Computed values

NiRu (R-3m), (11-20) surface, 6.5 Å film by r2SCAN → workfunction 4.62 eV
iron monoaluminide (FeAl) (Pm-3m), (110) surface, 6.2 Å film by LDA → workfunction 5.01 eV
hexagonal palladium silicide, (10-10) surface, 11.3 Å film by PBE → workfunction 4.72 eV [measured: Pd2Si (P-62m): work function 5.1 eV (approximate mid-value of reported values)]
Al2SSe, neutral antisite Al on the Se sublattice (Al_Se) in a sheet, 36-atom cell by revPBE+D3(BJ) (remark: doubtful) → workfunction 4.44 eV